Simulation summary

HSE06 hybrid DFT predicts that Mg3Zn2Se2Te3 (No. 160) has a volume of 29 Å³/atom. GFN1-xTB (tight binding) gives Pb5SeTe4 (C2/m) (+2% biaxial strain in the (010) plane) a volume of 30 Å³/atom.